Q: What does r2SCAN+rVV10 give for triclinic C₁₅H₁₃ClN₂O₃ [P1̄]?
A: The V_zz at the Cl nucleus is 35.4 ×10²¹ V/m², the asymmetry parameter of the electric field gradient at Cl is 0.13, the magnitude of the Cl quadrupole coupling constant is 70.0 MHz and the maximum chlorine nuclear quadrupole resonance (NQR) frequency is 35.1 MHz.